Calculated properties

Mg$_{10}$(CN$_2$)$_9$BrCl (space group P$\bar{3}$m1)
functional: r2SCAN+rVV10
net moment: 0.00 μB per atom

ZnSnBrF3 (space group R3m)
functional: r2SCAN+rVV10
net moment: 0.00 μB per atom

CoRuAlSi (space group Pmmm)
functional: DFT-r2SCAN
net moment: 0.00 μB per atom

CoPt (space group P$\bar{3}$m1)
functional: DFT-r2SCAN
net moment: 0.00 μB per atom
lab value: CoPt (L1_0, P4/mmm): saturation moment per atom 0.95 μB (sample only partially ordered, neutron diffraction)

BiCu2SbS4 (space group P21/m)
functional: r2SCAN+D4
net moment: 0.00 μB per atom

ordered Rb$_{0.5}$Na$_{0.5}$AlSi (space group Pmma)
functional: DFT-r2SCAN
net moment: 0.00 μB per atom

(CO$_2$)(TeF$_6$) (space group R$\bar{3}$)
functional: r2SCAN+rVV10
net moment: 0.00 μB per atom

vanadium(II) phosphate (V$_3$(PO$_4$)$_2$) (space group Cmc2$_1$)
functional: r2SCAN+U
net moment: 0.00 μB per atom

K2CuSc5Ta2W6O32 (space group P2)
functional: DFT-r2SCAN
net moment: 0.00 μB per atom

eta-AuSn$_4$ (space group Ccce)
functional: DFT-r2SCAN
net moment: 0.00 μB per atom

AgZn$_{19}$Ge$_{20}$N$_{40}$ (space group P1)
functional: DFT-r2SCAN
remark: the magnetic order is undecided
net moment: 0.01 μB per atom

Bi2SF4 (space group P-3m1)
functional: r2SCAN+rVV10
net moment: 0.00 μB per atom